Calculations on the (111) surface of body-centered cubic Sr (10.8 Å thick layer) with r2SCAN meta-GGA yield a work function φ of 2.42 eV. Experiment gives Sr (fcc, Fm-3m) a work function of 2.59 eV.